Within r2SCAN+U+rVV10, VMnCsBr6 (P3m1, No. 156) is found to have a formation energy of -1.3 eV/atom.
Within PBE, Bi2InNaCs2 (Ibam, No. 72) is found to have a density of 5.26 g/cm³ and a cohesive energy of 2.07 eV/atom.
Within r2SCAN, Na2Mn3Cl8 (R-3m) (remark: the magnetic order is undecided) is found to have a largest atomic moment of 4.46 μB, a magnetisation of 0.19 T and a lead of parallel spins over the best other order of -0.9 meV per magnetic atom.
FeRhSb (F-43m) was studied in r2SCAN, where its largest atomic moment equals 3.43 μB, its magnetisation equals 0.84 T and its size of the spin polarisation at Fermi level equals 9 %.
MoCrF6 (Fm-3m, No. 225) was studied in PBE, where its net magnetic moment equals 0.0 μB/atom.
Within HSE06, AlBS3 (C2/m) is found to have a calculated least direct gap of 2.25 eV.
Within r2SCAN+U, MnCoF8 (C2/m, No. 12) is found to have a net magnetic moment of 0.4 μB/atom.
Within r2SCAN, Nb2ScB4 (Immm, No. 71) is found to have a bulk modulus of 244 GPa.
CuCs3O2 (P42/mnm, No. 136) was studied in r2SCAN, where its net magnetic moment equals 0.0 μB/atom.
Ba3Co2O6(O2) (P2/m) was studied in r2SCAN+U, where its density equals 5.82 g/cm³.
Within the RPA on formation and cohesion (on PBEsol's orbitals), SnPd (P63/mmc, No. 194) is found to have a cohesive energy by the RPA of 3.87 eV per atom.
Within r2SCAN+U, LiCoCrO7P (P1, No. 1) is found to have a density of 2.90 g/cm³.
Ni3Sr4O9 (P-6, No. 174) was studied in r2SCAN, where its largest atomic moment equals 1.58 μB, its magnetisation equals 0.00 T and its lead of parallel spins over the best other order equals -1.8 meV per magnetic atom.
In the lab, NaMnCrF6 (P321) shows a density of 3.52 g/cm³ (single crystal). NaMnCrF6 (R3) was studied in PBE, where its density equals 3.27 g/cm³, its energy above competing phases equals 28 meV/atom and its cohesive energy equals 4.37 eV/atom.
Within r2SCAN, Mn3KAsTe2 (Immm, No. 71) is found to have a net magnetic moment of 0.0 μB/atom.
Rb3LaBi2 (Ibam) was studied in HSE06, where its calculated band gap equals 1.0 eV.